Formula & Symmetry & Case & Theory & Remark & Computed bandgap energy [eV] \\
\hline
Nb$_{4}$Ir$_{4}$Ga$_{2}$BiSb & I$\bar{4}$ & +6.75% shear strain between [110] and [001] & HSE06 hybrid DFT & - & 0.98 \\
Al$_{4}$N$_{2}$AsSb & Pmm2 & +2% biaxial strain in the (100) plane, other dimensions held & HSE06 hybrid DFT & - & 0.00 \\
Ta$_{2}$MoO$_{6}$ & P$\bar{3}$1m & - & HSE06 hybrid DFT & - & 0.00 \\
CaAgAs$_{2}$ & P4/nmm & - & HSE06 hybrid DFT & doubtful: it relaxed to a cell whose proportions differ from the given one's by over 8% & 0.00 \\
Sr$_{2}$BiTaO$_{6}$ & C2/m & on the lattice of Ba2BiTaO6 & HSE06@PBE & - & 3.66 \\
C$_{7}$H$_{5}$NS$_{5}$ & P$\bar{1}$ & -0.5% uniaxial strain along [100] & HISS & - & 1.96 \\
TiNb$_{11}$ & Cmmm & -3% uniaxial strain along [100], other dimensions held & HSE06 hybrid DFT & - & 0.00 \\
Zr$_{3}$VO & Cmcm & spins alternating (001) planes & DFT-LDA & - & 0.00 \\
Cu$_{4}$In$_{2}$Al$_{2}$S$_{6}$TeSe & P1 & - & r2SCAN0 & - & 2.79 \\
HfSn2S6 & C2/m & - & HSE06+D3(BJ) & - & 1.59 \\
RbPbRhF$_{6}$ & F$\bar{4}$3m & - & GLLB-SC & - & 4.03 \\
Ni$_{3}$In$_{2}$Bi & P6/mmm & +2.25% biaxial strain in the (0001) plane & GGA-PBEsol & - & 0.00 \\
In3P2Sb & I4/mmm & at 1 GPa & r2SCAN+SOC & - & 0.00 \\
Au$_{3}$AgIn$_{3}$Sb$_{2}$ & I$\bar{4}$m2 & -3% biaxial strain in the (110) plane & optB88-vdW & - & 0.00 \\
Al$_{7}$GaP$_{2}$As$_{6}$ & Pmm2 & - & HSE06 hybrid DFT & - & 1.96 \\
MgIn$_{2}$SnAs$_{4}$ & P1 & - & CAM-B3LYP & - & 2.93 \\
Ta$_{4}$Fe$_{5}$Ge & P4/mmm & on the lattice of V4Fe5Ge & GGA-PBEsol & - & 0.00 \\
K3AsS4 & I-42m & - & r2SCAN meta-GGA & - & 2.64 \\
CsBiCl$_{6}$ & R$\bar{3}$m & - & BEEF-vdW & - & 0.46 \\
Ti$_{3}$IrPdIn$_{3}$ & P$\bar{6}$ & - & r2SCAN meta-GGA & - & 0.00 \\
TaCoIrNi & Pmmm & - & HSE06 hybrid DFT & - & 0.00 \\
In$_{5}$N$_{2}$Sb$_{3}$ & Imm2 & - & HSE06 hybrid DFT & - & 0.00 \\
Hf$_{4}$SnS$_{9}$Se & P3m1 & at 2 GPa & PBEsol0 & - & 1.78 \\
Ta$_{3}$Nb$_{2}$Rh & P4/mmm & +0.75% biaxial strain in the (001) plane & GAM & - & 0.00 \\